crystal & space group & case & theory & remark & result & measured \\
\hline
Cd1 F6 Mn1 Tl2 & No. 225 & - & HSE06 & - & calculated largest energy gap near the Fermi level 3.279 eV; calculated HOMO-LUMO gap 3.279 eV; largest atomic spin magnetic moment 4.628 Bohr magnetons & - \\
trigonal Ba$_{2}$MgF$_{6}$ & P$\bar{3}$m1, #164 & - & SevenNet-0 (machine-learned potential) & - & lowest optical-branch frequency at the BZ center (negative for an imaginary mode) -52.42 cm^-1 & - \\
post-titanite CaGe$_{2}$O$_{5}$ & - & - & HSE06+BSE & - & index of refraction n at a wavelength of 589 nm accounting for electron-hole attraction 1.976 & - \\
linzhiite (iron disilicide) & - & Co-on-Fe substitution (Co$_{Fe}$), doped with 25% cobalt & PBEsol+SOC & - & near-Fermi-level density of states (DOS, window half-width ≈ 0.4 eV) 0.439 states/eV per atom; total magnetization of the cell 0.930 Bohr magnetons; largest atomic spin magnetic moment 0.389 Bohr magnetons; largest orbital moment magnitude on any atom 0.014 Bohr magnetons & - \\
Mg2Sc3Hf & P4/mmm & Cu substituting for Mg, 1 in 8 & LDA & doubtful: it includes the strain energy of another functional's geometry & substitutional energy 0.3 eV & - \\
Mg4PdZn2 & R-3m & In substituting for Mg (7-fold site), 1 in 16 & LDA & - & near-Fermi-level density of states (DOS, window half-width ≈ 0.4 eV) 0.335 states/eV per atom & - \\
MAX-phase V$_{2}$CGe(11$\bar{2}$0) surface & - & film 7.4 angstroms in thickness & r2SCAN & - & calculated band gap E$_{g}$ 0.0 eV & bulk V2CGe (MAX phase, P63/mmc): band gap = 0 eV (a metal, no gap) \\
cubic TiCu$_{2}$Ga & Fm$\bar{3}$m, #225 & Zn-on-Cu substitution (Zn$_{Cu}$), substituted fraction x = 1/16 & MACE-MPA-0 (machine-learned potential) & - & substitutional energy 0.4 eV & - \\
Cs2 Ge1 Pb1 Sb2 & No. 8 & - & r2SCAN & - & cell volume per atom 40 Å3/atom & - \\
orthorhombic ordered Mg$_{0.4}$Cd$_{0.2}$Zn$_{0.4}$O & Imm2, #44 & Mn-on-Zn substitution (Mn$_{Zn}$) (site 1 of 2), substituted fraction x = 1/10 & HSE06 & - & substitutional energy -0.7 eV & - \\
monoclinic Zr$_{2}$FeSi$_{2}$ & C2/m, #12 & - & SevenNet-0 (machine-learned potential) & - & bulk modulus B$_{0}$ 156 GPa & - \\
orthorhombic Ru$_{4}$Ni(010) surface & Immm, #71 & film 7.4 angstroms in thickness & r2SCAN+rVV10 & - & near-Fermi-level density of states (DOS, window half-width ≈ 0.2 eV) 1.291 states/eV per atom & - \\
monoclinic ordered In$_{0.25}$Al$_{0.625}$Ga$_{0.125}$Te$_{0.375}$Se$_{0.125}$S$_{0.5}$ & Cm, #8 & - & LDA & doubtful & electron effective mass m* 0.25 mₑ & - \\
tetragonal barium peroxide(100) surface & I4/mmm, #139 & film 20.8 angstroms in thickness & LDA & doubtful: it includes the strain energy of another functional's geometry & surface formation energy 1.2 J m-2 & - \\
monoclinic Sc$_{2}$Al$_{4}$As$_{5}$Se & C2, #5 & - & r2SCAN & - & near-Fermi-level density of states (DOS, window half-width ≈ 0.4 eV) 0.169 states/eV per atom; maximum phonon frequency at Γ (simulation cell) 329.0 cm^-1; mixing energy relative to Sc$_{6}$As$_{5}$Se and Al$_{6}$As$_{5}$Se in the C2/m structure 73.08 meV per atom & - \\
HfPd$_{2}$Au$_{6}$ & - & (100) thin film, ~12 Å thick, indexed on the ordered crystal's axes, outermost Au replaced by Hg & HSEsol & - & calculated band gap E$_{g}$ 0.0 eV & - \\
Ba3Ta2TiO9 & P-3m1 & neutral Ti-on-Ta antisite, 45-atom cell, from the pure elements & PET-MAD-S 1.6 (machine-learned potential) & - & formation energy E$_{f}$ -1.5 eV & - \\
monoclinic Hf$_{2}$Ti$_{4}$In$_{3}$(100) surface & C2/m, #12 & film 20.7 angstroms in thickness & HSEsol & - & work function 4.0 eV & - \\
Mo2ReSSe5 & Cm & sheet, 2 layers & r2SCAN+SOC & doubtful & work function 4.1 eV & - \\
La2IrRu2Ni & C2/m & - & r2SCAN & - & near-Fermi-level density of states (DOS, window half-width ≈ 0.4 eV) 0.782 states/eV per atom; mixing energy relative to La$_{2}$Ru$_{3}$Ni and La$_{2}$Ir$_{3}$Ni in the R$\bar{3}$m structure -3.823 meV per atom & - \\
rhombohedral BiCrF$_{6}$ & R$\bar{3}$, #148 & - & r2SCAN & - & largest atomic spin magnetic moment 2.845 Bohr magnetons & - \\
hexagonal LaCo$_{3}$CuC & P6/mmm, #191 & N-on-C substitution (N$_{C}$), substituted fraction x = 1/6 & r2SCAN & - & substitutional energy -0.2 eV & - \\
ZrGe2O6 & P-31m & - & PBEsol & without LO-TO splitting & top zone-centre optical mode 744 cm^-1 & - \\
orthorhombic Zr$_{4}$N$_{4}$AtI$_{3}$ & Fmm2, #42 & - & r2SCAN+D3(BJ) & - & reciprocal of the direction-averaged inverse hole effective mass 0.391 mₑ; mixing energy relative to ZrNAt and ZrNI in the Pmmn structure -0.184 meV per atom & - \\
monoclinic InAl$_{2}$P$_{2}$As(010) surface & Cm, #8 & film 6.0 angstroms in thickness & HSE06 & - & surface formation energy 0.9 J m-2 & - \\
tetragonal Ti$_{2}$IrGe$_{2}$ & P4/mnc, #128 & neutral missing Ir atom (V$_{Ir}$), 40-atom simulation cell & r2SCAN+SOC & - & near-Fermi-level density of states (DOS, window half-width ≈ 0.4 eV) 0.682 states/eV per atom & - \\
B1 zirconium carbide & - & - & OFR2 & - & near-Fermi-level density of states (DOS, window half-width ≈ 0.4 eV) 0.151 states/eV per atom & - \\
tetragonal TiTaCu(100) surface & P4/nmm, #129 & film 8.0 angstroms in thickness & r2SCAN & - & work function 3.6 eV & - \\
W3Mo2GeSi9 & Fmm2 & neutral W vacancy (next to 10 Si), 45-atom cell, from the pure elements & PBEsol & - & formation energy E$_{f}$ 3.3 eV & - \\
In2S3 & Fddd & (010) surface, 5.4 Å film & HSE06 & - & IP 7.0 eV & - \\
tetragonal Na$_{2}$MgSnSe$_{4}$ & I$\bar{4}$, #82 & - & PET-OMat-S (machine-learned potential) & doubtful: it relaxed to a cell whose proportions differ from the given one's by over 8% & bulk modulus B$_{0}$ 24 GPa & - \\
tetragonal CrNi$_{5}$(110) surface & P4/mmm, #123 & film 6.9 angstroms in thickness & PBEsol & doubtful & near-Fermi-level density of states (DOS, window half-width ≈ 0.2 eV) 1.630 states/eV per atom; spin polarisation near the Fermi level -53.51 %; largest atomic spin magnetic moment 1.652 Bohr magnetons & - \\